Simulation summary

| Crystal | Space group | Case | Functional | EA [eV] |
|---|---|---|---|---|
| GaCl (gallium monochloride) | C2/m | nanosheet, 2 layers | HSE06+D3 | 3.6 |
| NaSrAs(110) surface | F-43m | 7.6 Å film | HISS+SOC | 2.6 |